First-principles data

CuPt-ordered Ga$_{0.5}$Al$_{0.5}$As by r2SCAN -> EFG V$_{zz}$ (Ga) 0.107 ×10²¹ V/m², EFG asymmetry parameter η at the Ga site 0.00, Ga NQCC (absolute value) 0.441 MHz, highest ν$_{NQR}$(Ga) 0.221 MHz, EFG V$_{zz}$ (Al) 0.03 ×10²¹ V/m², EFG asymmetry parameter η at the Al site 0.00